- o-phase Hf$_{0.5}$Zr$_{0.5}$O$_{2}$(100) on an amorphous SiO$_{2}$ layer, O vacancy with added N (charge +5; 1.0 Å into the amorphous SiO2 from the interface; nearest its centre are N at 0.0 Å, O at 1.2 Å and O at 1.3 Å) in a stack: PBEsol on HSE06 geometries (remark: atoms' shifts narrowly missed their lab check; one small model of the interface; the alloy is an ordered stand-in; includes a wider rearrangement of the stack; atoms move off their sites; the passivant doesn't stay bonded at the defect) initial-state O 1s binding-energy shift caused by the defect (one atom 3.1 Å from the defect's centre, the lower in value of 2 sorts there) 0.98 eV, initial-state O 1s binding-energy shift caused by the defect (one atom 3.1 Å from the defect's centre, the higher in value of 2 sorts there) 1.74 eV, initial-state O 1s binding-energy shift caused by the defect (one atom 3.3 Å from the defect's centre) 1.10 eV, initial-state Zr 3d binding-energy shift caused by the defect (one atom 3.3 Å from the defect's centre) 1.13 eV, initial-state Hf 4f binding-energy shift caused by the defect (one atom 3.3 Å from the defect's centre) 0.99 eV, initial-state Si 2p binding-energy shift caused by the defect (one atom 3.3 Å from the defect's centre) 1.26 eV